Calculated properties

- ordered Si0.5Sn0.5(001) (Fmmm), 16.4 Å film, hydrogen-capped: r2SCAN distance between the film's outermost nuclei other than H 14.62 Å, shortest distance between two atoms other than H 2.422 Å